triclinic C6H12Se2 [P-1] (under an applied pressure of 1 GPa) was studied in r2SCAN+D3(BJ), where its mean electron mass equals 2.32 electron masses.
Within DFT (r2SCAN), monoclinic ScBiSb2S3Te3 [Pm] is found to have a reflectance at 589 nm of 51.49 %, a refractive index at 589 nm of 5.029, an extinction coefficient at 589 nm of 2.263, a refractive index at 193 nm of 0.987 and an extinction coefficient at 193 nm of 1.665.
Within DFT (r2SCAN), triclinic C7H6ClNO2 [P-1] (under an applied pressure of 1.5 GPa) (remark: doubtful) is found to have a mean electron mass of 4.41 electron masses.
Within DFT (PBEsol), Zn4S2SeTe [Pm] (-1.6% biaxial strain in the (001) plane) is found to have a volume of 21.6 Å³ per atom.
monoclinic Cs2KInCl4 [Cm] was studied in DFT (PBEsol), where its bulk modulus equals 12 GPa.
Within DFT (PBEsol), monoclinic ordered MgSnP1.5Sb0.5 [C2] is found to have a mean electron mass of 0.11 electron masses.
Within DFT (r2SCAN), monoclinic C2H12B2N2 [P21/c] (remark: doubtful) is found to have a mean electron mass of 1.26 electron masses.
Ba6NiMn [P-31c] was studied in DFT (r2SCAN) (remark: not the ground state), where its energy of formation equals 0.16 eV per atom.
tetragonal CrPt5P [P4/mmm] (magnetic moments reversed on every other (100) plane) was studied in DFT (r2SCAN), where its volume equals 15.1 Å³ per atom.
Within DFT (PBEsol), orthorhombic Sr3NiN3 [Cmcm] is found to have a volume of 17.2 Å³ per atom.
triclinic CuGeSiP3 [P1] (Cm ordering, 71% unlike pairs) was studied in DFT (PBEsol), where its volume equals 18.4 Å³ per atom.
Within hybrid DFT (HSE06), monoclinic Fe7Ni3 [C2/m] (uniaxial ε_[001] = +2%, ε⊥ = 0) is found to have a calculated band gap of 0.00 eV.
Within AM05, tetragonal LiAlSe2 [I-42d] is found to have a shear modulus (Hill average) of 17.00 GPa, a Young's modulus (Hill average) of 44.26 GPa, an elastic constant C11 of 53.80 GPa, an elastic constant C12 of 23.71 GPa and an elastic constant C13 of 32.80 GPa.
Within hybrid DFT (HSE06), orthorhombic FrTlMnF5 [Pmmm] is found to have a density of 5.521 g/cm³, a mean distance to the nearest neighbour of 2.209 Å, a lattice constant a of 4.249 Å, a lattice constant b of 6.099 Å, a lattice constant c of 6.701 Å and a mean distance from the Tl site to its 10 nearest neighbours of 3.041 Å.
LiYbTe2 [Fd-3m] was studied in PET-OMat-S (machine-learned potential), where its energy of formation equals -1.27 eV per atom.
hexagonal Ta2MoS4Se2 [P-6m2] was studied in DFT-LDA (remark: doubtful: it includes the strain energy of another functional's geometry), where its energy of formation equals -1.15 eV per atom.
Within DFT (r2SCAN), tetragonal Hf2IrPtCu2Al2 [P-4m2] (with the lattice vectors of Ti2IrPtCu2Al2) is found to have a density of states within about 0.2 eV of the Fermi level of 0.449 states/eV per atom.
Within DFT (PBEsol), tetragonal TaCu4Al3 [P4/mmm] is found to have an energy of formation of -0.17 eV per atom.
monoclinic ordered Ta2In0.5Ga0.5 [C2/m] (ε_biax = +2% in the (001) plane) was studied in CHGNet 0.3.0 (machine-learned potential) (remark: doubtful: it relaxed to a cell whose proportions differ from the given one's by over 8%), where its energy relative to the unstrained cell equals 3.980 meV/atom and its mean in-plane stress, positive in tension equals 1.737 GPa.
Cs3Ag3P2 [R-3m] was studied in DFT (PBEsol), where its volume equals 30.3 Å³ per atom.
Within hybrid DFT (HSE06), rhombohedral ordered PbZnS0.5Se1.5 [R3m] (with the lattice vectors of Pb2Cd2SSe3) is found to have a calculated band gap of 1.39 eV.
NaCd2GaO4 [I-42m] was studied in DFT (r2SCAN), where its mean electron mass equals 0.23 electron masses.
orthorhombic Hf3NbCN2 [Imm2] (uniaxial strain ∥ [001]: -1%) was studied in SOGGA11, where its volume equals 13.2 Å³ per atom.
tetragonal Ag8Ge [I4/mmm] was studied in r2SCAN+rVV10, where its density of states within about 0.2 eV of the Fermi level equals 0.231 states/eV per atom.
Within r2SCAN+SOC, Ag3In5 [Pmmm] is found to have an energy of formation of 0.03 eV per atom.
Within SevenNet-l3i5 (machine-learned potential), Pd3Ga7 [Im-3m] is found to have a volume of 17.6 Å³ per atom.
Within r2SCAN+D3(BJ), trigonal Ti2ZrS2Se4 [P3m1] is found to have a density of 4.559 g/cm³, a mean distance to the nearest neighbour of 2.573 Å, a lattice constant a of 3.510 Å and a mean distance from the Zr site to its 6 nearest neighbours of 2.567 Å.
Within CHGNet 0.3.0 (machine-learned potential), monoclinic ordered InTa0.5Nb0.5O4 [P2] is found to have a volume of 12.6 Å³ per atom.
TeF6 [Im-3m] (at 6 GPa) was studied in MACE-MPA-0+D3(BJ) (machine-learned potential), where its lowest optical phonon at the zone centre (negative if imaginary) equals -111.0 cm⁻¹.
cubic BaTiO3 was studied in r2SCAN+D3(BJ)-ATM, where its calculated band gap equals 2.19 eV. Experiment gives BaTiO3 (Pm-3m) a band gap of 3.41 eV (thermal gap from high-temperature equilibrium conductivity (above 600 C), conductivity minimum vs PO2).
trigonal NiAu3InBi [P3m1] was studied in hybrid DFT (HSE06) (remark: doubtful: it includes the strain energy of another functional's geometry), where its energy of formation equals 0.06 eV per atom.
trigonal ordered Ga1.5Al1.5P2N [P3m1] was studied in PET-OMAD-S (machine-learned potential), where its lowest optical phonon at the zone centre (negative if imaginary) equals 51.25 cm⁻¹.